Computed values

With rev-vdW-DF2, we obtain for AlH3(N(CH3)3) adsorbed on Al-terminated θ-CuAl2(001) precovered with 1.1 iPr-amd per nm² (1.83 nm² cell, iPr-amd: N,N'-diisopropylacetamidinate) (remark: this method missed its lab check on clean surfaces) a chemisorption or physisorption energy (negative if bound) of -1.43 eV.
With r2SCAN+rVV10, we obtain for N2H4 on the bare titanium (0001) surface (coverage 0.84 × 10¹⁴ cm⁻², molecular state) (remark: this method missed its lab check; the slab's magnetism is unchecked; the slab's magnetism is probably much exaggerated; at best metastable, as a reacted form is lower in r2SCAN+rVV10) an E_slab+ads − E_slab − E_ads,free of -1.41 eV.
Calculations on RhH(PF3)4 adsorbed on the Rh(111) surface precovered with 5.7 × 10^14 NH/cm² (lateral cell area: 1.57 nm²) with optB88-vdW//rev-vdW-DF2 (remark: the same calculation in rev-vdW-DF2 missed its lab check on clean surfaces; an adsorbed state may be short-lived) yield a chemisorption or physisorption energy (negative if bound) of -1.14 eV.
Calculations on SiMe4 adsorbed on amorphous Al2O3 with 7.2 F per nm² (coverage 0.90 × 10¹⁴ cm⁻², molecular state) with RPBE-D3//r2SCAN+rVV10 (remark: not checked against measurements; one small patch, and a learned potential made the glass; the surface is metastable, as it has a lower form) yield an E_slab+ads − E_slab − E_ads,free of -0.59 eV.
With optB88-vdW//rev-vdW-DF2, we obtain for WCl5* on N(CH3)2-precovered Si-terminated t-WSi2(112) (3.2 N(CH3)2 per nm²) (lateral cell area: 1.24 nm²) (remark: the same calculation in rev-vdW-DF2 missed its lab check on clean surfaces) a chemisorption or physisorption energy (negative if bound) of -2.07 eV and a weakening of adsorption relative to the clean surface (positive if weaker) of 0.82 eV.
With RPBE//rev-vdW-DF2, we obtain for H2/PtSi(011) (b < a < c setting, Si-terminated) with 5.1 H/nm² preadsorbed (lateral cell area: 1.58 nm²) (remark: the same calculation in rev-vdW-DF2 missed its lab check on clean surfaces) a chemisorption or physisorption energy (negative if bound) of 0.02 eV.
Calculations on EtSH adsorbed on AlN(0001), with OH on three in four of the top Al atoms and H2O on the rest (coverage 1.00 × 10¹⁴ cm⁻², molecular state) with HSE06-D3//r2SCAN+rVV10 (remark: not checked against measurements; the slab has an unscreened polarization field; the surface is metastable, as it has a lower form) yield an E_slab+ads − E_slab − E_ads,free of -0.50 eV.
With r2SCAN+rVV10, we obtain for Ru(EtCp)2 adsorbed on fluorinated bixbyite Y2O3(111), with 3.1 bridging F per nm² (coverage 0.52 × 10¹⁴ cm⁻², molecular state) (remark: not checked against measurements) an E_slab+ads − E_slab − E_ads,free of -1.32 eV.
With r2SCAN+rVV10, we obtain for W(NtBu)2(NMe2)2 adsorbed on hydroxylated β-Ga2O3(010), with 5.8 terminal OH and 5.8 bridging OH per nm² (coverage 0.49 × 10¹⁴ cm⁻², molecular state) (remark: not checked against measurements; at best metastable, as a reacted form is lower in r2SCAN+rVV10) an E_slab+ads − E_slab − E_ads,free of -1.57 eV.
Calculations on NH3 adsorbed on (111)-oriented iridium after prior adsorption of 1.2 C₅H₅ groups per nm² (lateral cell area: 1.61 nm²) with rev-vdW-DF2 (remark: this method missed its lab check on clean surfaces) yield a chemisorption or physisorption energy (negative if bound) of -1.04 eV.
With r2SCAN+rVV10//rev-vdW-DF2, we obtain for N2 adsorbed on Ru(0001) precovered with p-cymene at 0.6 molecules per nm² (1.59 nm² cell, cymene: p-cymene) (remark: the same calculation in rev-vdW-DF2 missed its lab check on clean surfaces) a chemisorption or physisorption energy (negative if bound) of -0.84 eV.
With optB88-vdW//rev-vdW-DF2, we obtain for N2O adsorbed on Mo(110) precovered with 3.6 PF3 per nm² (1.12 nm² cell) (remark: the same calculation in rev-vdW-DF2 missed its lab check on clean surfaces; an adsorbed state may be short-lived; only a state on top of the layer, and a chemisorbed one may have been missed; it may split as it lands) a chemisorption or physisorption energy (negative if bound) of -0.19 eV.
With r2SCAN+rVV10, we obtain for adsorbed MoO2Cl2 on Ge(111):H with every surface Ge site bearing one H (coverage 0.80 × 10¹⁴ cm⁻², molecular state) (remark: not checked against measurements) an E_slab+ads − E_slab − E_ads,free of -0.33 eV.
Calculations on SF6 adsorbed on GaN(0001) with OH on 3/4 of the top Ga atoms and H2O on the remaining 1/4 (coverage 0.95 × 10¹⁴ cm⁻², molecular state) with rev-vdW-DF2//r2SCAN+rVV10 (remark: not checked against measurements; the slab has an unscreened polarization field; the surface is metastable, as it has a lower form) yield an E_slab+ads − E_slab − E_ads,free of -0.16 eV.
With RPBE//rev-vdW-DF2, we obtain for AlCl3 adsorbed on Al-terminated RuAl(100) precovered with 1.9 chd per nm² (1.61 nm² cell, chd: 1,3-cyclohexadiene) (remark: the same calculation in rev-vdW-DF2 missed its lab check on clean surfaces) a chemisorption or physisorption energy (negative if bound) of -1.40 eV.
With RPBE//rev-vdW-DF2, we obtain for TiI4 adsorbed on Al-terminated Al3Ti(110) precovered with 6.4 I per nm² (1.4 nm² cell) (remark: the same calculation in rev-vdW-DF2 missed its lab check on clean surfaces; the layer has a lower arrangement that the search missed) a chemisorption or physisorption energy (negative if bound) of 0.30 eV.
Calculations on NH2/SrO-terminated tetragonal SrTiO3(001) (clean) (coverage 0.83 × 10¹⁴ cm⁻², molecular state) with ωB97M-V//r2SCAN+rVV10 (remark: not checked against measurements; the real surface's reconstruction is left out) yield an E_slab+ads − E_slab − E_ads,free of -0.50 eV.
With vdW-DF2, we obtain for MoF6 on the bare aluminum (111) surface (coverage 0.91 × 10¹⁴ cm⁻², molecular state) (remark: the same calculation in r2SCAN+rVV10 missed its lab check; at best metastable, as a reacted form is lower in r2SCAN+rVV10) an E_slab+ads − E_slab − E_ads,free of -3.71 eV.
Calculations on SiH2Cl2 precursor or reactant on an unpassivated β-Si3N4(10-10) surface (coverage 0.76 × 10¹⁴ cm⁻², molecular state) with rev-vdW-DF2//r2SCAN+rVV10 (remark: not checked against measurements; at best metastable, as a reacted form is lower in r2SCAN+rVV10) yield an E_slab+ads − E_slab − E_ads,free of -1.01 eV.
Calculations on SiHCl3 adsorbed on Si-terminated Mo3Si(110) precovered with 16.3 O per nm² (1.35 nm² cell) with RPBE//rev-vdW-DF2 (remark: the same calculation in rev-vdW-DF2 missed its lab check on clean surfaces; the surface itself rearranges; the layer rearranges into a lower form than its reference; the search may have missed a lower arrangement of the layer; may include a further rebuilding of the surface) yield a chemisorption or physisorption energy (negative if bound) of 0.21 eV.
Calculations on BF3 adsorbed on Si(111), with one Cl on each top Si atom (coverage 0.87 per nm², intact) with RPBE-D3//r2SCAN+rVV10 (remark: not checked against measurements) yield an E_slab+ads − E_slab − E_ads,free of -0.12 eV.
With r2SCAN+rVV10, we obtain for CH3F/m-HfO2(-111) (clean surface) (coverage 0.76 × 10¹⁴ cm⁻², molecular state) (remark: not checked against measurements) an E_slab+ads − E_slab − E_ads,free of -0.80 eV.
Calculations on HN(CH3)2/ScSi(010) (Sc/Si-terminated, axis convention c < a < b) with RPBE//rev-vdW-DF2 (remark: the same calculation in rev-vdW-DF2 missed its lab check) yield a chemisorption or physisorption energy (negative if bound) of -0.52 eV and a formation energy w.r.t. CH4(g) + NH3(g) + H2(g) of 1.67 eV.
Calculations on CoCp(CO)2 adsorbed on fluorinated rutile SnO2(110), with 4.7 terminal F and 4.7 bridging F per nm² (coverage 0.78 per nm², intact) with RPBE-D3//r2SCAN+rVV10 (remark: not checked against measurements; the gap nearly closes, so it's sensitive to the cell and method; depends on the slab's thickness) yield an E_slab+ads − E_slab − E_ads,free of -1.49 eV.